## Ca4GeTe3Se2 (space group P1)
HSE06 hybrid DFT results
average nearest-neighbor distance around Te (CN = 6): 3.133 Å

## Sc4BiTeS2 (space group Pmmm)
r2SCAN meta-GGA results
average nearest-neighbor distance around Te (CN = 6): 2.812 Å

## Sn4Cd4S4TeSe3 (space group Fmm2)
r2SCAN meta-GGA results
average nearest-neighbor distance around Te (CN = 6): 3.013 Å

## CaMg2CdTeSe3 (space group Immm)
DFT (PBEsol) results
average nearest-neighbor distance around Te (CN = 6): 2.922 Å